We ran PET-OMAD-S (machine-learned potential) on Al4RhSi2Sr [P4/mmm] and found that its energy of formation is -0.55 eV per atom.

When Hf3ZrTa4N4 [I4mm] is calculated with BEEF-vdW, the energy of formation is -1.07 eV per atom.

We ran DFT (PBEsol) on N3VW2 [P-62c] and found that its energy of formation is -0.75 eV per atom.

When Ge2HfMo5 [P-4m2] is calculated with r2SCAN meta-GGA, the energy of formation is -0.21 eV per atom.

When CdHf5 [P4/mmm] is calculated with AM05, the energy of formation is -0.01 eV per atom.

We ran DFT-LDA on CdPb2S4Sn [R-3m] (remark: doubtful: it includes the strain energy of another functional's geometry) and found that its energy of formation is -0.57 eV per atom.

When Ir2Mg3Pd [Cmmm] is calculated with MS0, the energy of formation is -0.39 eV per atom.

We ran DFT-LDA on CIn2S [I-42d] and found that its energy of formation is 0.08 eV per atom.

We ran DFT (PBEsol) on Cd7S3Te4 [Imm2] and found that its energy of formation is -0.46 eV per atom.

When V4WZr [F-43m] is calculated with HSE06 hybrid DFT, the energy of formation is 0.00 eV per atom.

We ran DFT (PBEsol) on KRbSSe [P3m1] and found that its energy of formation is -0.93 eV per atom.

When Ag3In3SeTe5 [Cm] is calculated with PET-OMAD-S (machine-learned potential), the energy of formation is -0.20 eV per atom.